With GW (G0W0 from r2SCAN), we obtain for Sr2In2O5 in I-42m a calculated smallest direct gap of 3.191 eV.